DFT results

crystal  symmetry  theory  result
C10H22Cl2N2O4  P-1  r2SCAN+rVV10  elastic constant (C11) 23.5 GPa; elastic constant (C12) 11.9 GPa; elastic constant (C13) 13.0 GPa; elastic constant (C22) 17.9 GPa; elastic constant (C23) 8.8 GPa; elastic constant (C33) 22.6 GPa
Bi24V2O41  P222, #16  r2SCAN meta-GGA  elastic constant (C44) 22.1 GPa; elastic constant (C55) 21.7 GPa; elastic constant (C66) 21.1 GPa
Ti3CrRh2  Cmmm, #65  r2SCAN meta-GGA  elastic constant (C44) 67.5 GPa; elastic constant (C55) 69.0 GPa; elastic constant (C66) 128 GPa
GaBi  Fmmm, #69  r2SCAN+rVV10  elastic constant (C44) 2.7 GPa; elastic constant (C55) 2.9 GPa; elastic constant (C66) 25.7 GPa
Rh2Ge3  C2/m, #12  r2SCAN meta-GGA  elastic constant (C11) 265 GPa; elastic constant (C12) 120 GPa; elastic constant (C13) 95.0 GPa; elastic constant (C22) 142 GPa; elastic constant (C23) 116 GPa; elastic constant (C33) 249 GPa
YSc2HfRh4  R-3m, #166  r2SCAN meta-GGA  elastic constant (C11) 205 GPa; elastic constant (C12) 130 GPa; elastic constant (C13) 112 GPa; elastic constant (C33) 195 GPa; elastic constant (C44) 25.3 GPa; elastic constant (C14) -19.2 GPa
Ba2MgIn3Sn4  P-4m2, #115  r2SCAN meta-GGA  elastic constant (C11) 54.3 GPa; elastic constant (C12) 43.4 GPa; elastic constant (C13) 27.3 GPa; elastic constant (C33) 62.6 GPa; elastic constant (C44) 20.4 GPa; elastic constant (C66) 9.5 GPa
Ag4SiTe5  I4, #79  r2SCAN+rVV10  elastic constant (C16) -14.4 GPa